IrCo2Al2Ga (I4/mmm); r²SCAN; D_calc: 9.850 g/cm3; mean nearest-neighbour distance: 2.480 angstrom; lattice parameter along the a axis: 4.120 angstrom; unit cell dimension c: 17.23 angstrom; average distance between Al and its 14 nearest neighbours: 2.670 angstrom; average distance between Ga and its 14 nearest neighbours: 2.696 angstrom
cubic HgF2; rev-vdW-DF2; D_calc: 9.039 g/cm3; mean nearest-neighbour distance: 2.423 angstrom; lattice parameter along the a axis: 5.597 angstrom; Hg-site bond length averaged over the 6 nearest neighbours: 2.423 angstrom; vs experiment: a = 5.537 Å (fluorite, 298 K)
trigonal TiCuB (No. 164); r²SCAN; D_calc: 5.867 g/cm3; mean nearest-neighbour distance: 2.171 angstrom; lattice parameter along the a axis: 2.982 angstrom; unit cell dimension c: 8.982 angstrom; Cu-site bond length averaged over the 12 nearest neighbours: 2.774 angstrom
monoclinic Rb2ZnCdOSe2 (No. 8); r²SCAN; D_calc: 4.829 g/cm3; mean nearest-neighbour distance: 2.430 angstrom; lattice parameter along the a axis: 12.82 angstrom; unit cell dimension b: 4.187 angstrom; unit cell dimension c: 7.841 angstrom; cell angle beta (conventional cell): 121.4 deg
tetragonal Na2InPS4 (No. 121); r²SCAN; D_calc: 2.691 g/cm3; mean nearest-neighbour distance: 2.382 angstrom; lattice parameter along the a axis: 7.065 angstrom; unit cell dimension c: 7.914 angstrom; In-site bond length averaged over the 8 nearest neighbours: 3.387 angstrom
tetragonal TaFeRh2 (No. 123); PBEsol; D_calc: 13.45 g/cm3; mean nearest-neighbour distance: 2.673 angstrom; lattice parameter along the a axis: 3.826 angstrom; unit cell dimension c: 3.733 angstrom; Fe-site bond length averaged over the 12 nearest neighbours: 2.684 angstrom
monoclinic KAgZn3S2O2 (No. 8); HSE06; D_calc: 4.701 g/cm3; mean nearest-neighbour distance: 2.196 angstrom; lattice parameter along the a axis: 12.05 angstrom; unit cell dimension b: 3.852 angstrom; unit cell dimension c: 8.769 angstrom; cell angle beta (conventional cell): 130.4 deg
rhombohedral In2GeS (No. 166); r²SCAN; D_calc: 6.164 g/cm3; mean nearest-neighbour distance: 2.820 angstrom; lattice parameter along the a axis: 3.914 angstrom; unit cell dimension c: 20.37 angstrom; In-site bond length averaged over the 6 nearest neighbours: 2.826 angstrom
orthorhombic RhNiCuAl3 (No. 38); r²SCAN; D_calc: 6.491 g/cm3; mean nearest-neighbour distance: 2.450 angstrom; lattice parameter along the a axis: 3.978 angstrom; unit cell dimension b: 4.018 angstrom; unit cell dimension c: 9.801 angstrom; Rh-site bond length averaged over the 13 nearest neighbours: 2.683 angstrom
Ba2La2AsP (Imma); r²SCAN; D_calc: 5.577 g/cm3; mean nearest-neighbour distance: 3.296 angstrom; lattice parameter along the a axis: 6.593 angstrom; unit cell dimension b: 6.597 angstrom; unit cell dimension c: 18.02 angstrom; La-site bond length averaged over the 8 nearest neighbours: 3.275 angstrom
trigonal In5GaSb6 (No. 156); r²SCAN; D_calc: 5.559 g/cm3; mean nearest-neighbour distance: 2.793 angstrom; lattice parameter along the a axis: 4.576 angstrom; unit cell dimension c: 22.64 angstrom; Sb-site bond length averaged over the 4 nearest neighbours: 2.812 angstrom
rhombohedral Sc5AlSb6 (No. 146); r²SCAN; D_calc: 4.381 g/cm3; mean nearest-neighbour distance: 2.765 angstrom; lattice parameter along the a axis: 8.502 angstrom; unit cell dimension c: 17.84 angstrom; Sc-site bond length averaged over the 4 nearest neighbours: 2.890 angstrom